(0 1 0) Na₃SbCo₂O₆ surface [#12], 4.5 Å film by r²SCAN+rVV10 (remark: doubtful: the run may have ended in a false, metastable or unconverged electronic or spin state) -> VBM depth below vacuum 3.7 eV
(101̄0) Al₃RhRu₂ surface [#164], 7.3 Å film by HSE06 -> work function Φ 4.5 eV
ZrMgLi₂Se₄ [#10] by PBEsol -> conduction-band effective mass 0.32 mₑ
NbCrPt6 [P4/mmm], neutral O interstitial, 32-atom cell by r2SCAN -> density of states within about 0.4 eV of the Fermi energy 0.639 states/eV per atom, spin polarization ratio near the Fermi energy 40.29 %, total spin magnetic moment of the cell 14.17 μ_B, largest local spin magnetic moment μ_spin 3.606 μ_B
In₄TeS₃ [#6], neutral V_{In} (site 1 of 4), 32-atom cell, from the pure elements by r²SCAN+SOC -> defect formation enthalpy ΔHf 3.4 eV
D022 tantalum trialuminide, Li_{Al} (site 1 of 2), 1 in 27 by OFR2 (remark: doubtful: it includes the strain energy of another functional's geometry) -> substitution energy 0.7 eV
Ca2PtPd [Fm-3m] by optB88-vdW -> density of states within about 0.2 eV of the Fermi energy 0.241 states/eV per atom, average Fermi velocity 5.244 10⁵ m/s
AlCo₂Ta [#225], Li_{Al}, 1 in 8 by PBEsol+DMFT -> maximum dynamically screened moment of a d shell in the paramagnetic state 0.483 μ_B, highest instantaneous on-site magnetic moment of the d electrons 1.454 μ_B